Simulation summary

Zr4Se7S in R3m by PBEsol => E$_{form}$ -1.4 eV/atom
Ir3Pt in P4/mmm, Pd substituting for Pt, 1 in 8 by SevenNet-l3i5 (machine-learned potential) => substitutional energy 0.1 eV
GaAuSe$_{2}$ in I$\bar{4}$2m by HSE06 => lattice parameter a 5.653 angstrom, unit cell dimension c 13.65 angstrom, density 6.465 g/cc, average nearest-neighbor distance 2.428 angstrom, minimum distance between any two atoms 2.404 angstrom
Ni$_{2}$NbTe$_{2}$Se in P2$_{1}$/m, 2D slab, 1 layer by LDA => work function φ 4.9 eV
TlSbSe2 in P1, neutral Se vacancy (site 3 of 4), 32-atom cell by PBEsol (remark: doubtful: the result may have an error that comes from the set-up or the analysis) => average outward displacement of the defect's nearest neighbors -0.457 angstrom
AlMn$_{2}$Cr in P4/mmm by r2SCAN (remark: doubtful) => lattice parameter a 3.107 angstrom, unit cell dimension c 5.948 angstrom
Ga8Te3Se4S in P1, As substituting for Se (site 3 of 4), 1 in 8 by LDA (remark: doubtful) => net magnetic moment of the simulation cell (spin only) 0.000 μ_B, largest on-site spin moment 0.000 μ_B
MgZn3STe3 in Pm by PBEsol => cell volume per atom 27 Å3/atom
zinc-blende AlAs in F-43m, (110) surface, 12.1 Å film by PBEsol => valence band maximum below the vacuum level 5.4 eV; vs experiment: AlAs (F-43m): ionisation energy = 6 eV
V3Mo3Si2 in R32, (10-10) surface, 7.8 Å film by PBEsol => calculated energy gap 0.0 eV
Pt$_{4}$S$_{5}$Te$_{3}$ in Pm, 2D slab, 1 layer by r²SCAN+D3(BJ) => average nearest-neighbor distance 2.460 angstrom, height difference Δz between the highest and lowest atoms 8.426 angstrom, lattice parameter a 3.699 angstrom, b-axis length 6.394 angstrom
matlockite-type BaFCl in P4/nmm, neutral F vacancy, 24-atom cell by r2SCAN => average outward displacement of the defect's nearest neighbors 0.024 angstrom, max. displacement of host atoms 0.024 angstrom